Simulation summary

Compound & Space group & Case & Theory & Cleavage energy [J/m2] \\
\hline
FePb2C6N6 & P-3 & sheet, 2 ML & rVV10 & 0.90 \\